First-principles data

gallium niobate (GaNbO4) in #12, gap: HSE06, wavelength: 589, pitch: 265, height: 471 by r2SCAN with the gap of HSE06, with independent particles -> Re(ñ) of the film at 589 nm 2.05, extinction coefficient k of the film at 589 nm 0.00